SevenNet-l3i5 (machine-learned potential) predicts that trigonal Ni7SnAl4 intermetallic (P-3m1) has a minimum optical phonon frequency ω_min at the Γ point (imaginary modes negative) of 65.14 cm⁻¹. HSE06+BSE predicts that tetragonal CS2 (P42/mnm) (pressurized to 1.5 GPa) has an EB of the lowest-lying direct exciton of 1.772 eV and a photon energy of the first optically allowed exciton resonance of 1.982 eV. OFR2 gives hexagonal LuHgPb intermetallic (P63/mmc) (remark: doubtful: it includes the strain energy of another functional's geometry) a ΔEf of -0.23 eV per atom. PBEsol gives monoclinic Fe2Pd5 intermetallic (C2/c) ([010] axis strained uniaxially by -2.4%) a unit-cell parameter a of 12.15 Å, a b-axis length of 4.528 Å, a c-axis lattice parameter of 7.056 Å, a crystallographic density Dx of 11.05 g/cc, a mean NN distance of 2.606 Å and a minimum first-shell distance around Pd of 2.595 Å.